compound  space group  system  theory  Zr–O nearest-neighbour bond length for charge +1 [Å]  off-center displacement of Zr (charge state +1) [Å]  Zr–O nearest-neighbour bond length for charge 0 [Å]  off-center displacement of Zr (charge state 0) [Å]
rhombohedral LaAlO3  R-3c  Zr on La's site  DFT-r2SCAN  2.24  0.31  2.25  0.59